Calculated properties

tetragonal SnGaAg2Ba in P4/nmm
functional: r2SCAN
lattice constant a: 4.811 Å
lattice constant c: 10.87 Å
density: 7.148 g/cm³
mean distance to the nearest neighbour: 2.889 Å
shortest distance between two atoms: 2.657 Å

trigonal Cu2NaKTe2 in P-3m1, Bi_Te, on 1 of 8 sublattice sites
functional: LDA
remark: doubtful: it includes the strain energy of another functional's geometry
substitution energy: 1.6 eV

tetragonal Al4Ni2PtRu in P4mm, neutral Vac_Pt, 32-atom simulation cell, with respect to the elemental phases
functional: MS0
remark: doubtful: it includes the strain energy of another functional's geometry
formation energy: 2.1 eV

tetragonal MnSmSi in P4/nmm
functional: PBEsol
volume: 18 Å³/atom